First-principles data

tetragonal CdBeS2 (I-42d), carriers: electrons by a thermal average over PBEsol's bands (fitted to HSE06's) -> HSE06 conductivity effective mass of electrons 0.293 m_0
orthorhombic Rb2Ag2SnTe4 (Fmm2) by a thermal average over PBEsol's bands (fitted to HSE06's, with spin-orbit coupling) -> HSE06 conductivity effective mass of electrons 0.431 m_0, hole conductivity effective mass (HSE06 bands) 0.664 m_0
orthorhombic Rb5TbO4 (Pmmn) by a thermal average over PBEsol's bands (fitted to HSE06's) -> HSE06 conductivity effective mass of electrons 0.469 m_0
monoclinic Ba3Ag2S4 (C2/m) by a thermal average over PBEsol's bands (fitted to HSE06's) -> HSE06 conductivity effective mass of electrons 0.362 m_0
chalcopyrite AgAlS2 (I-42d) by a thermal average over PBEsol's bands (fitted to HSE06's) -> HSE06 conductivity effective mass of electrons 0.253 m_0
orthorhombic ZnSnAsP (I212121) by a thermal average over PBEsol's bands (fitted to HSE06's) -> HSE06 conductivity effective mass of electrons 0.084 m_0
tetragonal RbNbO3 (P4mm) by a thermal average over PBEsol's bands (fitted to HSE06's) -> HSE06 conductivity effective mass of electrons 0.508 m_0
Cd2SnO4 (Pbam), carriers: electrons by a thermal average over PBEsol's bands (fitted to HSE06's) -> HSE06 conductivity effective mass of electrons 0.210 m_0